We ran DFT (r2SCAN) on a neutral In-on-Ti antisite in In1 Mn1 S3 Ti1 (No. 63) (36 atoms per supercell) (remark: not the ground state) and found that its density of states within about 0.4 eV of the Fermi level is 0.396 states/eV per atom, its spin polarisation near the Fermi level is -43.97 %, its net spin moment of the cell is 20.99 μB and its largest spin moment on one atom is 3.634 μB.

When substitutional Y on the Hf site in Ge1 Hf2 (No. 140) (1 of 16 replaced) is calculated with r2SCAN+SOC (remark: doubtful: it includes the strain energy of another functional's geometry), the substitution energy is 0.72 eV.